First-principles data

When Pca2₁ ZrO₂ with 6.25% Tm on cation sites, compensated by vacancies on 1.56% of O sites (stress-free, one quasi-random Zr30Tm2O63 cell, single domain, axis 1 the long one and 3 along the polarization as counted from fluorite) is calculated with LDA (remark: not checked against measurements), the piezoelectric modulus e33 is -1.59 C/m², the piezoelectric modulus e31 is -0.71 C/m², the piezoelectric modulus e32 is -1.60 C/m², the piezoelectric modulus e15 is -0.08 C/m² and the piezoelectric modulus e24 is 0.78 C/m².
We ran LDA on ZnO in the NaCl (B1) structure containing 16.7% lithium and 16.7% yttrium on the metal sites (stress-free, one quasi-random Zn32Li8Y8O48 cell) (remark: not checked against measurements) and found that its lattice constant a is 4.308 Å.